Simulation summary

amorphous oxide of In and Zn in the atomic ratio 1:5, Zn atom (bonded to 4 O at 1.95 to 2.00 Å), pristine, quenched model 5 by r2SCAN (remark: such values missed their lab check; a learned potential made the glass) => C_Q(⁶⁷Zn) 15.2 MHz, asymmetry ηQ of the quadrupole coupling tensor 0.46
amorphous Ga-Zn oxide (Ga:Zn = 1:5), Zn atom (bonded to 4 O at 1.89 to 2.11 Å) (the 2nd highest in coupling of 3 such), defect-free, quenched sample 3 by r2SCAN (remark: such values missed their lab check; a learned potential made the glass) => C_Q(⁶⁷Zn) -21.1 MHz, asymmetry ηQ of the quadrupole coupling tensor 0.70
amorphous oxide of In and Zn in the atomic ratio 1:2, Zn atom (bonded to 4 O; 3.59 Å from the defect) at interstitial H (charge -1; as a hydroxyl; nearest metals Zn at 2.3 Å, Zn at 2.4 Å, In at 2.8 Å, Zn at 3.0 Å and In at 3.0 Å) by r2SCAN (remark: such values missed their lab check; a learned potential made the glass; it may ionize in a larger cell; metals trap two of the electrons, and in HSE06 such forms are almost never as stable as charge +1) => C_Q(⁶⁷Zn) 8.4 MHz, asymmetry ηQ of the quadrupole coupling tensor 0.75
amorphous indium gallium zinc oxide with an atomic ratio of In:Ga:Zn = 1:3:6, Zn atom (bonded to 4 O at 1.88 to 2.13 Å), pristine, quenched model 6 by r2SCAN (remark: such values missed their lab check; a learned potential made the glass) => C_Q(⁶⁷Zn) 31.5 MHz, asymmetry ηQ of the quadrupole coupling tensor 0.70
amorphous oxide of Ga and Zn in the atomic ratio 1:1, Zn atom (neighbours O at 2.07, 2.10, 2.10 and 2.27 Å; H at 1.66 Å; nearest metal Ga at 3.04 Å; 1.66 Å from the defect) at interstitial H (charge -1; as H on metal; nearest metals Zn at 1.7 Å, Zn at 1.7 Å, Ga at 3.1 Å, Ga at 3.2 Å and Ga at 3.4 Å) by HSE06 on r2SCAN geometries (remark: such values missed their lab check; a learned potential made the glass; usually not the lowest form at this charge) => C_Q(⁶⁷Zn) -13.3 MHz, asymmetry ηQ of the quadrupole coupling tensor 0.38
amorphous oxide of Ga and Zn in the atomic ratio 2:1, Zn atom (bonded to 4 O; 3.49 Å from the defect) at interstitial H (charge -1; as H on metal; nearest metals Zn at 1.7 Å, Zn at 1.7 Å, Ga at 2.5 Å, Ga at 3.1 Å and Ga at 3.3 Å) by LAK on r2SCAN geometries (remark: such values missed their lab check; a learned potential made the glass; usually not the lowest form at this charge; includes a lasting rearrangement of the glass; the sign means little, as η is near 1) => C_Q(⁶⁷Zn) -14.0 MHz